Calculated properties

non-crystalline WO₃ bearing 4.1 surface OH per nm² to mimic the native oxide of W metal in comparison with non-crystalline SiO₂ bearing 4.1 surface OH per nm², initial uptake of HfCl4 after the inhibitor bis(dimethylamino)dimethylsilane (100 Pa; a layer with a one-molecule gap in each cell wherever it stays), precursor supplied at 10 Pa
functional: transition-state theory on HSE06-D3(BJ)//r2SCAN+rVV10 (no better than guessing on published processes)
remark: r2SCAN+rVV10 missed its lab check on sticking probabilities; first steps on ideal surfaces, not a film's selectivity; one patch of a glass that a learned potential made; the slab has a lower form; this approach missed its lab check on selectivity; uptake on SiO2 may be too high; uptake on oxidised W may be too high
log10 of the uptake rate on oxidised W over that on SiO₂ at 150 °C: 0.0
log10 of the uptake rate on oxidised W over that on SiO₂ at 250 °C: 0.4
log10 of the uptake rate on oxidised W over that on SiO₂ at 350 °C: 1.0